Simulation summary

compound  system  method  remark  zero-point correction to the forward barrier (with hydrogen) [eV]  zero-point correction to the forward barrier (with deuterium) [eV]  zero-point correction to the reverse barrier (with hydrogen) [eV]  zero-point correction to the reverse barrier (with deuterium) [eV]  zero-point correction to the reaction energy (with hydrogen) [eV]  zero-point correction to the reaction energy (with deuterium) [eV]
an O vacancy near the interface of HfO2 on Ga-terminated GaAs(001)  0.1 Å into the GaAs from interface 1, the upper cation-terminated (001) face of GaAs against HfO2, total charge 0, reaction: the O vacancy + H2 → 2 H on its cations  r2SCAN meta-GGA  one path at one site in one model; the products have a lower arrangement; only H's modes are counted; not checked against measurements  -0.038  -0.027  -0.049  -0.035  0.012  0.008